{"compound": "gallium vanadate (GaVO4)", "space_group": "I-4, No. 82", "method": "HSE", "computed electronic band gap [eV]": 4.99}
{"compound": "LuPt2Cu", "space_group": "P4/mmm, No. 123", "method": "r²SCAN", "computed electronic band gap [eV]": 0.00}
{"compound": "MoTeF12", "space_group": "P21/m", "method": "G0W0 with spin-orbit coupling", "computed electronic band gap [eV]": 8.13}
{"compound": "Cd4Te2SeS", "space_group": "R3m", "method": "HSE", "computed electronic band gap [eV]": 0.90}
{"compound": "Mg2Zn5O7", "space_group": "I4/mmm, No. 139", "method": "HSE", "computed electronic band gap [eV]": 3.27}
{"compound": "neodymium tantalate (NdTaO4)", "space_group": "P21/c, No. 14", "method": "HSE", "remark": "4f levels left out", "computed electronic band gap [eV]": 5.25}
{"compound": "Sc17Mo3TcO35F", "space_group": "P1, No. 1", "method": "r²SCAN", "computed electronic band gap [eV]": 0.46}
{"compound": "ordered ZnIn0.75Ga0.25AsTe", "space_group": "P1, No. 1", "method": "r2SCAN+rVV10", "computed electronic band gap [eV]": 0.88}
{"compound": "LiCu4Mg9BeGa5Te20", "space_group": "I-4", "method": "HSE", "computed electronic band gap [eV]": 2.11}
{"compound": "ThB2O5", "space_group": "P321, No. 150", "method": "PBE0", "computed electronic band gap [eV]": 7.23}
{"compound": "C5A3 (pentacalcium trialuminate)", "method": "HSE", "computed electronic band gap [eV]": 5.99}
{"compound": "iron vanadate (FeVO4)", "space_group": "P-1, No. 2", "method": "r2SCAN+U", "computed electronic band gap [eV]": 2.45, "measured": "FeVO4 (phase I, P-1): band gap = 2.1 eV"}
{"compound": "Sb3AsTe6", "space_group": "P21/m, No. 11", "method": "G0W0 with spin-orbit coupling", "computed electronic band gap [eV]": 0.28}
{"compound": "ZnGa2SeS3", "space_group": "Pnma", "method": "HSE06+D3", "computed electronic band gap [eV]": 2.36}
{"compound": "ThTaN3", "space_group": "R3c, No. 161", "method": "TASK", "computed electronic band gap [eV]": 2.56}
{"compound": "RbGe4Nb16Te16", "space_group": "C2/m, No. 12", "method": "r2SCAN+rVV10", "computed electronic band gap [eV]": 0.00}